DFT results

gaseous Ga(CF3), name: (trifluoromethyl)gallium by ωB97M-V without VV10//ωB97X-D3(BJ) (remark: not checked against measurements) => mean static electronic polarizability 7.46 Å³